Computed values

Ti2Mo3 (C2/m), (100) surface, 19.0 Å film by PBE (remark: doubtful: it includes the strain energy of another functional's geometry) -> surface energy σ 2.27 J/m2
manganese nickel chloride (MnNiCl4) (#65), lithium atom occupying a nickel lattice site (LiNi), 1 in 4 by PBE -> total spin magnetic moment of the cell 13 Bohr magnetons, max. atomic spin moment ms 4.220 Bohr magnetons
tungsten phosphide (WP) (#109), (110)-oriented surface, 6.8 Å film by PBEsol -> DOS near EF (about ±0.2 eV) 0.744 states/eV per atom
TiMoSSe3 (#156), neutral selenium on the molybdenum site (SeMo), 24-atom cell by PBE+D3(BJ) -> DOS near EF (about ±0.4 eV) 0.431 states/eV per atom
GeSi3 (#156), (11-20)-oriented surface, 7.7 Å film, hydrogen-capped by PBE -> VBM depth below vacuum 4.85 eV
MoGeSi (#107), (110)-oriented surface, 6.9 Å film by PBE -> work function 4.18 eV
GaAl4PSb4 (R3m), Pb substituting for Al (site 2 of 4), 1 in 16 by PBEsol -> energy of substitution 0.92 eV
SnGeO4 (I41/a) by r2SCAN -> volume per atom 10.4 Å^3/atom
Zr2Sn2S4TeSe3, sheet by PBEsol -> DOS near EF (about ±0.4 eV) 0.211 states/eV per atom
tungsten ruthenium oxide (WRuO4) (#113) by PBE (remark: doubtful: the gap is so narrow that the bands may be crossed or inverted) -> computed band gap 0.07 eV
Y2O3 (R-3c), (0001) surface, 5.0 Å film by PET-OMAD-S+D3(BJ) (machine-learned potential) -> surface energy σ 1.73 J/m2; vs experiment: Y2O3 (cubic, Ia-3): mean surface energy = 1.66 J/m² (surface enthalpy)
Na3BN2 (#14), mercury atom occupying a boron lattice site (HgB), 1 in 4 by MS2 (remark: doubtful: it includes the strain energy of another functional's geometry) -> energy of substitution 5.53 eV
tantalum niobium arsenide (TaNb5As6) (#187), neutral niobium vacancy defect (VNb) (site 2 of 3), 36-atom cell by LAK -> DOS near EF (about ±0.4 eV) 0.471 states/eV per atom
CrB-type CaSi (Cmcm), (001) surface, 3.9 Å film by PBE (remark: doubtful: it includes the strain energy of another functional's geometry) -> surface energy σ 0.85 J/m2
barium hafnium nitride (BaHfN2) (#160), (11-20)-oriented surface, 3.6 Å film by PBE -> electron affinity (EA) 2.13 eV
cadmium telluride (CdTe), (10-10) film, about 12 Å thick by LDA -> electron affinity (EA) 4.31 eV
tungsten tantalum selenide (WTaSe4) (#187), neutral selenium on the tantalum site (SeTa), 24-atom cell, from the pure elements by rev-vdW-DF2 -> energy of formation 3.66 eV
lead cadmium selenide (PbCd4Se5) (#44), (100)-oriented surface, 8.9 Å film by PBE -> electron affinity (EA) 3.88 eV
zirconium tin selenide (ZrSn2Se6), sheet by PBE -> VBM depth below vacuum 5.76 eV
scandium indium oxide (ScInO3) (#148), (0001)-oriented surface, 14.2 Å film by RPBE -> computed minimum direct band gap 3.273 eV
Pb3SSeTe (#107), (100)-oriented surface, 4.4 Å film by SevenNet-l3i5 (machine-learned potential) -> surface energy σ 0.12 J/m2
silver antimonide (Ag3Sb) (#59), silicon atom occupying an antimony lattice site (SiSb), under +2% of biaxial strain in the (010) plane, 12.5% Si by PBEsol -> DOS near EF (about ±0.4 eV) 0.259 states/eV per atom
4H-SiC (P63mc), (10-10) surface, 8.0 Å film, hydrogen-capped by PBEsol -> electron affinity (EA) 2.38 eV
lanthanum tantalate (LaTaO4) (#13) by PBE0@PBE -> computed band gap 6.54 eV
Li2ClI (#166), (11-20)-oriented surface, 10.0 Å film by r2SCAN -> VBM depth below vacuum 6.05 eV
BaSrCeSnO6 (#47) by MACE-MPA-0 (machine-learned potential) (remark: doubtful: the cell and its end members may not have kept one structure) -> energy of mixing ΔE_mix (reference states: Ba2CeSnO6 and Sr2CeSnO6, both in space group P4/mmm) -0.548 meV/atom
SnPt3S2Se6 (#10), sheet, 2 layers by PBE+D3(BJ) -> computed band gap 0.63 eV
Al3GaP2As2 (#42) by LDA -> energy of mixing ΔE_mix (reference states: Al2PAs and Ga2PAs, both in space group P-4m2) 2.481 meV/atom
Ti2NbCN2 (Immm) by PBEsol -> DOS near EF (about ±0.2 eV) 0.363 states/eV per atom
silver sulfide (Ag2S) (#63), (100)-oriented surface, 4.7 Å film by PBEsol -> surface energy σ 0.32 J/m2
tungsten molybdenum carbide (WMo2C3) (#187), neutral carbon vacancy defect (VC) (next to 6 Mo), 24-atom cell by r2SCAN -> DOS near EF (about ±0.4 eV) 0.316 states/eV per atom
SnGeSi2O8 (#71) by PBEsol -> average ε∞ 3.995, directionally averaged long-wavelength refractive index 1.999